First-principles data

- Cu3MoO3 (space group I4/mmm, tetragonal): r2SCAN meta-GGA volumetric mass density 6.17 g/cm3, energy above the convex hull of competing phases 143 meV atom⁻¹, cohesive energy 4.74 eV atom⁻¹, density of states at the Fermi energy 0.24 per eV per atom
- Y3Hf3N7 (space group Cmcm, orthorhombic): r2SCAN+rVV10 volumetric mass density 8.76 g/cm3, cohesive energy 7.13 eV atom⁻¹
- TlCrTe2 (space group P-3m1): r2SCAN meta-GGA volumetric mass density 7.29 g/cm3, energy above the convex hull of competing phases -18 meV atom⁻¹, cohesive energy 2.97 eV atom⁻¹, density of states at the Fermi energy 0.14 per eV per atom
- Mg3O2 (space group I4/mmm, tetragonal): r2SCAN meta-GGA volumetric mass density 2.98 g/cm3, energy above the convex hull of competing phases 222 meV atom⁻¹, cohesive energy 4.32 eV atom⁻¹, density of states at the Fermi energy 0.08 per eV per atom
- Ga5As4P (space group P63/mmc, hexagonal): r2SCAN+rVV10 volumetric mass density 5.06 g/cm3, energy above the convex hull of competing phases 260 meV atom⁻¹, cohesive energy 3.29 eV atom⁻¹, density of states at the Fermi energy 0.32 per eV per atom
- Zr3Cu5 (space group Cmce, orthorhombic): r2SCAN meta-GGA volumetric mass density 7.68 g/cm3, energy above the convex hull of competing phases 100 meV atom⁻¹, cohesive energy 4.65 eV atom⁻¹, density of states at the Fermi energy 0.82 per eV per atom
- Ga2Sn2O5 (space group Cccm, orthorhombic): r2SCAN+rVV10 volumetric mass density 5.53 g/cm3, energy above the convex hull of competing phases 107 meV atom⁻¹, cohesive energy 4.76 eV atom⁻¹
- BaSnNbN3 (space group P212121): r2SCAN meta-GGA volumetric mass density 5.66 g/cm3, energy above the convex hull of competing phases 26 meV atom⁻¹, cohesive energy 5.21 eV atom⁻¹